Computed values

At the PBEsol level, a (10-10)-oriented surface of ScIn2N3 (scandium indium nitride) (P-3m1) (film thickness 11.3 Å) shows a surface energy σ of 2.61 J/m2.
According to PBEsol, a (311)-oriented surface of L12 FeNi3 (film thickness 4.2 Å) has a surface energy σ of 2.78 J/m2.